Computed values

According to HISS + transition-state theory with r2SCAN prefactors, interstitial F in amorphous Ga2O3 (mean over sites) (remark: a learned potential made the glass; not checked against measurements; a lower hop is often missed; one hop doesn't show how mobile it is) has a log10 of the lowest-barrier hop rate per second, charge -1, F moving to another site, at 100 °C of -0.4, a log10 of the lowest-barrier hop rate per second, charge -1, F moving to another site, at 250 °C of 3.4 and a log10 of the lowest-barrier hop rate per second, charge -1, F moving to another site, at 400 °C of 5.5.

According to HSE06 (relaxed in HSE06) + transition-state theory with r2SCAN prefactors, H_O (one H on an O site) in amorphous In-Ga-Sn oxide with In:Ga:Sn = 4:1:1 (avg. over sites) (remark: a learned potential made the glass; not checked against measurements; in r2SCAN it would probably ionise first at some sites) has a log10 of the jump rate in Hz at 100 °C, lowest-barrier H hop between metal neighbours, charge state +1 of -11.6, a log10 of the jump rate in Hz at 250 °C, lowest-barrier H hop between metal neighbours, charge state +1 of -4.5 and a log10 of the jump rate in Hz at 400 °C, lowest-barrier H hop between metal neighbours, charge state +1 of -0.6.

According to HISS + transition-state theory with r2SCAN prefactors, O interstitial in amorphous In-Ga-Zn-O (In:Ga:Zn = 10:1:1) (avg. over sites) (remark: a learned potential made the glass; not checked against measurements; it may sooner change its charge at most sites; a lower hop is often missed) has a decimal logarithm of the per-second rate at which the extra oxide ion moves on over the lowest barrier, charge -2, at 100 °C of 0.2, a decimal logarithm of the per-second rate at which the extra oxide ion moves on over the lowest barrier, charge -2, at 250 °C of 3.9 and a decimal logarithm of the per-second rate at which the extra oxide ion moves on over the lowest barrier, charge -2, at 400 °C of 5.9.

At the DD-PBE0 + transition-state theory with r2SCAN prefactors level, the O2 interstitial in amorphous In-Ga oxide with a cation ratio of In:Ga = 1:5 (average over sites adjacent to voids) (remark: a learned potential made the glass; not checked against measurements; only 4 of 8 sites gave a value; it may sooner change its charge at most sites; a lower hop is often missed; one hop doesn't show how mobile it is) shows a log10 of the hop frequency (s⁻¹) of O2 over its lowest migration barrier at 100 °C, q = 0 of -15.7, a log10 of the hop frequency (s⁻¹) of O2 over its lowest migration barrier at 250 °C, q = 0 of -7.7 and a log10 of the hop frequency (s⁻¹) of O2 over its lowest migration barrier at 400 °C, q = 0 of -3.2.